First-principles data

1. Na2GePoO6 in #163: r2SCAN meta-GGA electron effective mass 0.53 m₀